First-principles data

Formula  Space group  System  Theory  Remark  Result
wurtzite AlP  P63mc  (11-20) surface, 15.4 Å film  PBEsol  -  CBM depth below vacuum 3.94 eV
orthorhombic intermetallic TiNbMo5 (100)  Fmm2  7.9-Å-thick slab  optPBE-vdW  doubtful: it includes the strain energy of another functional's geometry  surface energy per unit area 2.97 J/m^2
trigonal Cd3Hg3S4Te2  P3m1  neutral V_{Hg} defect (site 3 of 3), calculated in a cell of 48 atoms  r2SCAN  -  calculated electronic gap between occupied and empty levels 0.000 eV
monoclinic ordered ZnS0.25Se0.75  Cm  neutral V_{Se} defect (site 3 of 3), calculated in a cell of 32 atoms  PBEsol  -  calculated widest gap in the density of states around EF 1.757 eV; calculated electronic gap between occupied and empty levels 1.757 eV
rhombohedral tantalum ruthenium nickel silicide Ta2RuNiSi2  R3m  -  HSE06  -  average electron effective mass 0.58 m₀
tetragonal ordered In0.4Ga0.4Al0.2As (100)  I-4m2  6.2-Å-thick slab  HSE06  -  surface energy per unit area 0.68 J/m^2
cubic cesium manganese chloride Cs2MnCl6  Fm-3m  -  PBEsol  -  largest on-site spin moment 2.783 μB
tetragonal magnesium zinc oxide MgZn6O7  I-4m2  Fe_{Zn} defect (site 3 of 3), 16.7% Fe doping  r2SCAN  -  lattice constant a 3.245 Å; length of lattice vector c 31.64 Å; ⟨d⟩ from the doped site to its 4 NNs 1.979 Å; volumetric strain based on volume per atom 0.854 %
tetragonal zinc aluminum telluride Zn2AlTe4  P-42m  Cd_{Al} defect, substituted fraction x = 1/4  HSE06  -  DOS within ~0.4 eV of EF 0.530 states/eV per atom
tetragonal intermetallic CaPd2Au4 (101)  I4/mmm  8.4-Å-thick slab  PBEsol  doubtful  DOS within ~0.2 eV of EF 0.380 states/eV per atom
rhombohedral rubidium scandium indium chloride RbScIn2Cl6  R3  neutral Cl_{i} defect, calculated in a cell of 30 atoms  WC  -  calculated widest gap in the density of states around EF 1.521 eV; calculated electronic gap between occupied and empty levels 0.000 eV
tetragonal palladium rhodium selenide PdRh2Se4  I41/amd  neutral V_{Pd} defect, 28-atom cell, μi = μi(pure element)  HSE06  doubtful: it includes the strain energy of another functional's geometry  formation enthalpy 1.19 eV